With DFT (PBEsol), we obtain for SiC in P-6m2 a density of states within about 0.2 eV of the Fermi level of 0.290 states/eV per atom, a mean Fermi velocity of 10.73 10⁵ m/s and an energy relative to the R3m structure of 1236 meV/atom. Calculations on TaWC2 in R-3m (+2.4% uniaxial strain along [0001]) with DFT (PBE) yield a density of states within about 0.2 eV of the Fermi level of 0.383 states/eV per atom, a mean Fermi velocity of 7.529 10⁵ m/s, an energy relative to the unstrained cell of 8.108 meV/atom and a uniaxial stress, positive in tension of 9.845 GPa. With r²SCAN+rVV10, we obtain for Cr2OTeCl2 in No. 25 a density of states within about 0.2 eV of the Fermi level of 0.491 states/eV per atom, a spin polarisation near the Fermi level of 91.31 % and a largest spin moment on one atom of 3.724 μB. Calculations on ScVIr6B in F-43m with DFT (PBE) yield a density of states within about 0.2 eV of the Fermi level of 0.549 states/eV per atom, a spin polarisation near the Fermi level of 31.10 % and a largest spin moment on one atom of 0.594 μB. With DFT (PBEsol), we obtain for GaVCGe in R3m a density of states within about 0.2 eV of the Fermi level of 0.721 states/eV per atom, a mean Fermi velocity of 2.731 10⁵ m/s, a spin polarisation near the Fermi level of 22.20 % and a largest spin moment on one atom of 0.309 μB. Calculations on Ce2TeS in No. 123 (+1% biaxial strain parallel to (100)) with DFT (PBEsol) (remark: doubtful) yield a density of states within about 0.2 eV of the Fermi level of 3.324 states/eV per atom and a spin polarisation near the Fermi level of 65.04 %. Calculations on Nb2O3Se in No. 156 (+1.5% biaxial strain parallel to (0001)) with PBE+D2 yield a density of states within about 0.2 eV of the Fermi level of 1.005 states/eV per atom. Calculations on W4MoN5 in No. 8 (P = 8 GPa) with DFT (PBE) yield a density of states within about 0.2 eV of the Fermi level of 0.528 states/eV per atom.